DFT results

crystal & symmetry & functional & remark & result \\
\hline
NaAgAl$_2$S$_4$ & I$\bar{4}$, tetragonal & DFT (PBEsol) & - & mean atomic volume 21.6 Å³/atom \\
KNaLi$_2$Be$_4$SbP$_3$ & Cm, monoclinic & mBEEF & doubtful: it includes the strain energy of another functional's geometry & formation enthalpy -0.48 eV per atom \\